{"compound": "CuAsS", "space_group": "P-3m1", "system": "-0.8% biaxial strain in the (10-10) plane", "method": "MACE-MPA-0 (machine-learned potential)", "energy relative to the unstrained cell [meV/atom]": 0.871, "mean in-plane stress, positive in tension [GPa]": -0.880}
{"compound": "La6LuScO2", "space_group": "Fm-3m", "system": "-1% biaxial strain in the (001) plane", "method": "MACE-MPA-0 (machine-learned potential)", "lowest optical phonon at the zone centre (negative if imaginary) [cm⁻¹]": -31.80}
{"compound": "Ba2Al2O5", "space_group": "C2/m", "method": "AM05", "mean electron effective mass [m_e]": 0.78}
{"compound": "NaLi2Nb3O6", "space_group": "Cm", "method": "r2SCAN+D3(BJ)-ATM", "remark": "doubtful: it includes the strain energy of another functional's geometry", "formation energy [eV/atom]": -2.6}